According to Meep, on r2SCAN, tetragonal RuAl3 (I4/mmm, #139) has a dense-line contrast of the mask of 92.3 % and a reticle-induced offset in best focus between two pitches of 7.5 nm.